DFT results

beta-Ga2O3 in C2/m, Ca on Ga's site next to Fe on Ga's site, charge +1, spin 3/2, on the Ga site with 6 O at a mean 2.00 Å and the Ga site with 6 O at a mean 2.00 Å, about C1 symmetry, nucleus: Ga with 6 O at 1.91 to 2.11 Å, 3.06 Å from the atom with the most spin
functional: r2SCAN on HSE06 geometries
remark: the ground state is unsure
⁶⁹Ga quadrupolar coupling constant CQ: 13.4 MHz
N↑ − N↓ in the atom's Voronoi cell: 0.001 electrons